Simulation summary

At the r2SCAN meta-GGA level, Ti2Sn [P63/mmc] (-1.5% biaxial strain in the (0001) plane) shows an electronic DOS in a window of about ±0.2 eV centered on the Fermi energy of 0.464 states/eV per atom, an E_strained − E_unstrained of 8.336 meV atom⁻¹ and an average in-plane normal stress (+ tensile, − compressive) of -5.077 GPa.
At the DFT (PBEsol) level, Hf2NS [P63/mmc, #194] shows an electronic DOS in a window of about ±0.2 eV centered on the Fermi energy of 0.397 states/eV per atom, a G_Hill of 105.4 GPa, a Hill Young's modulus EH of 268.8 GPa, a single-crystal elastic constant C11 of 303.3 GPa, a single-crystal elastic constant C12 of 125.2 GPa and a single-crystal elastic constant C13 of 154.7 GPa.
At the optB86b-vdW level, Mo2Si [I4/mcm, #140] shows an electronic DOS in a window of about ±0.2 eV centered on the Fermi energy of 0.784 states/eV per atom.
At the DFT (PBEsol) level, NiPdSi2 [Pmm2, #25] shows an electronic DOS in a window of about ±0.2 eV centered on the Fermi energy of 0.285 states/eV per atom, an average Fermi velocity of 6.259 10⁵ m/s, a G_Hill of 47.86 GPa, a Hill Young's modulus EH of 131.8 GPa, a polarization-averaged intraband plasma energy of 5.320 eV and a bulk resistivity × MFP, directional mean of 12.90 10⁻¹⁶ Ω m².
According to rMS-RPBEl, MgPd5 [Cmmm] (+2.4% biaxial strain in the (001) plane) has an electronic DOS in a window of about ±0.2 eV centered on the Fermi energy of 1.011 states/eV per atom, an E_strained − E_unstrained of 7.067 meV atom⁻¹ and an average in-plane normal stress (+ tensile, − compressive) of 2.749 GPa.
At the MS2 level, AgHfZr [P4/nmm, #129] (on the lattice of ZrTaAg) shows an electronic DOS in a window of about ±0.2 eV centered on the Fermi energy of 1.170 states/eV per atom.
At the HSE06 hybrid DFT level, Mo5NbZr2 [C2/m, #12] shows an electronic DOS in a window of about ±0.2 eV centered on the Fermi energy of 0.734 states/eV per atom, a G_Hill of 70.83 GPa, a Hill Young's modulus EH of 190.5 GPa, a Poisson's ratio from the Hill-averaged bulk and shear moduli of 0.345, a polycrystalline longitudinal elastic wave velocity vl of 5.689 km s⁻¹ and an isotropic aggregate VS of 2.768 km s⁻¹.
According to r2SCAN meta-GGA, A15 Cr3Si (-2.4% biaxial strain in the (001) plane) has an electronic DOS in a window of about ±0.2 eV centered on the Fermi energy of 0.619 states/eV per atom, an E_strained − E_unstrained of 25.73 meV atom⁻¹ and an average in-plane normal stress (+ tensile, − compressive) of -15.99 GPa.
According to HSE06 hybrid DFT, BaH6Ir [R-3m, #166] has an electronic DOS in a window of about ±0.2 eV centered on the Fermi energy of 0.341 states/eV per atom, a spin polarisation near the Fermi level of -99.96 % and a largest atomic spin magnetic moment of 0.558 μ_B.
According to r2SCAN meta-GGA, IrRu3 [Pmm2, #25] (on the lattice of Ru3Ni) has an electronic DOS in a window of about ±0.2 eV centered on the Fermi energy of 0.701 states/eV per atom, an average Fermi velocity of 6.560 10⁵ m/s, a polarization-averaged intraband plasma energy of 8.753 eV and a bulk resistivity × MFP, directional mean of 4.827 10⁻¹⁶ Ω m².
At the DFT (PBEsol) level, Ir4SrY [F-43m, #216] shows an electronic DOS in a window of about ±0.2 eV centered on the Fermi energy of 0.920 states/eV per atom, a G_Hill of 69.42 GPa, a Hill Young's modulus EH of 185.9 GPa, a single-crystal elastic constant C11 of 266.7 GPa, a single-crystal elastic constant C12 of 155.1 GPa and a single-crystal elastic constant C44 of 80.36 GPa.
According to HSE12, AuLa3Zn2 [P4/mmm, #123] has an electronic DOS in a window of about ±0.2 eV centered on the Fermi energy of 0.615 states/eV per atom.